Computed values

Q: What does PBEsol ΔSCF on r2SCAN+rVV10 geometries give for a surface Mo atom (bonded to 10 Mo, and to Cl of the adsorbate; 1.2 Å below the adsorbate-free surface's top heavy atom) beside reacted BCl3 (split into BCl2 (on Mo and O) and Cl (on Mo)) on Mo(110) surface with a 1/2 ML (2×1) oxygen overlayer in threefold sites (0.89 nm⁻² coverage) (remark: its lab check passed, but had no case like this; other products may be lower)?
A: The core-level Mo 3d5/2 binding energy (from the Fermi level, calibrated to one measured line) is 227.64 eV and the core-level Mo 3d5/2 binding-energy shift (relative to the substrate's own line) is -0.26 eV.